[OFR2] AlNb2MoC3 [R3m] (remark: doubtful: it includes the strain energy of another functional's geometry): enthalpy of formation = -0.3 eV per atom
[DFT-r2SCAN] Zn2Rh3Sc3Mg [Amm2]: enthalpy of formation = -0.7 eV per atom
[r²SCAN+D3(BJ)] Ti2SiSbTe2 [P-4m2]: enthalpy of formation = -0.5 eV per atom
[PET-MAD-S 1.6 (machine-learned potential)] NbRh [P4/mmm]: enthalpy of formation = -0.4 eV per atom
[MACE-MPA-0 (machine-learned potential)] Pb3Sr2O8 [C2/m]: enthalpy of formation = -1.7 eV per atom
[PET-OMAD-S (machine-learned potential)] Hg2Cd6Se5Te3 [P3m1]: enthalpy of formation = -0.4 eV per atom
[MACE-MPA-0 (machine-learned potential)] W5Ta2Al [Pm]: enthalpy of formation = 0.0 eV per atom
[SevenNet-l3i5+D3(BJ) (machine-learned potential)] In3GaSe3S [R3m]: enthalpy of formation = -0.5 eV per atom
[vdW-DF-C09] Sn6AuCo3 [R-3m] (remark: doubtful: it includes the strain energy of another functional's geometry): enthalpy of formation = 0.0 eV per atom
[DFT (LDA)] Ni2CoNbSi5 [Imm2] (remark: doubtful: it includes the strain energy of another functional's geometry): enthalpy of formation = -0.5 eV per atom
[MACE-MPA-0 (machine-learned potential)] ZrHf3Sb4O2 [Amm2]: enthalpy of formation = -1.0 eV per atom
[DFT-HSE06] CuPt6Fe [P4/mmm] (remark: doubtful): enthalpy of formation = -0.3 eV per atom
[PET-OMat-S (machine-learned potential)] Sr2N2S [C2/c]: enthalpy of formation = -1.2 eV per atom
[PET-OMAD-S (machine-learned potential)] InZr2N [R3m]: enthalpy of formation = -1.2 eV per atom
[WC] Sc2AgZn [Cmcm] (remark: doubtful: it includes the strain energy of another functional's geometry): enthalpy of formation = -0.4 eV per atom
[DFT-PBEsol] Sn4InCa [Immm]: enthalpy of formation = -0.3 eV per atom